According to PBEsol on HSE06 geometries, a vacancy of Si next to interstitial O in 4H-SiC (P63mc) (4H polytype, charge +1, spin 1/2, on the hexagonal site of Si, about Cs symmetry) (remark: a lower, rearranged state exists) has a net spin on all the C atoms of 0.86 electrons, a net spin on all the O atoms of 0.05 electrons and a net spin on all the Si atoms of 0.09 electrons.